First-principles data

At the r2SCAN meta-GGA level, the (010) surface of Sc3SiSe2 (C2/c) (11.4 Å film) shows a density of states within about 0.2 eV of the Fermi energy of 0.541 states/eV per atom.
According to DD-RSH-CAM, Na2Ga2GeSe6 (Fdd2) has a calculated widest band gap in the vicinity of the Fermi level of 3.474 eV and a calculated E_LUMO − E_HOMO of 3.474 eV.